Calculated properties

| Crystal | Case | Functional | Remark | Result |
|---|---|---|---|---|
| amorphous InGaZnO4 surface model (OH coverage = 6.9 nm⁻²) | band of the rock of CH3 bonded to C (mixed with the C-C stretch of CH3 bonded to C; the 3rd highest in wavenumber of 3 such; 2 modes per cell) at the reacting site after the step O-AlMe(OiPr)* + H2O → O-Al(OH)(OiPr)* + CH4 (earlier: AlMe2(OiPr) monomer binds at O-H and loses Me as CH4), cell area 1.2 nm² | rev-vdW-DF2 | such values missed their lab check in r2SCAN+rVV10; one small patch, and a learned potential made the glass; the product may have lower forms | harmonic wavenumber (intensity-weighted mean) 910 cm-1 |
| InSb (F-43m) at a substitutional Sn doping level of 2.3×10²⁰ cm⁻³ (In-site dopant fraction x = 1.56%) | regular array of uncharged dopant atoms, r2SCAN+rVV10-optimized cell of the undoped host, spin-orbit effects omitted | LAK on r²SCAN geometries | not checked against measurements; the sampled k-points may miss some valleys | Fermi level above the conduction band edge (undoped host with as many electrons in jellium) 0.762 eV |